DFT results

YbBiO$_{4}$ (space group P2/c); r2SCAN meta-GGA; E$_{f}$ -2.0 eV per atom
Ba$_{2}$Ag$_{5}$Zn$_{5}$ (space group Amm2); r2SCAN meta-GGA; E$_{f}$ -0.2 eV per atom
Mg$_{3}$InGaO$_{6}$ (space group R3m); r2SCAN meta-GGA; E$_{f}$ -2.5 eV per atom
Y2Ge3 (space group Immm); r2SCAN meta-GGA; E$_{f}$ -0.8 eV per atom
Ca$_{2}$AcRuO$_{6}$ (space group Pc); r2SCAN meta-GGA; E$_{f}$ -2.7 eV per atom
Cs$_{2}$LuF$_{5}$ (space group C2/m); r2SCAN meta-GGA; E$_{f}$ -3.7 eV per atom
Ba$_{2}$ZnAl$_{2}$ (space group Immm); r2SCAN meta-GGA; E$_{f}$ -0.2 eV per atom
RaUO$_{4}$ (space group Pbcm); r2SCAN meta-GGA; E$_{f}$ -3.4 eV per atom
K$_{3}$AgH$_{4}$ (space group Imm2); r2SCAN meta-GGA; E$_{f}$ -0.2 eV per atom
orthorhombic Fe$_{3}$B (space group Pnma); r2SCAN meta-GGA; E$_{f}$ -0.2 eV per atom
K2WF7 (space group C2/c); r2SCAN+U; E$_{f}$ -3.0 eV per atom
PbEu$_{2}$S$_{3}$ (space group P-3m1); r2SCAN+rVV10; E$_{f}$ -1.9 eV per atom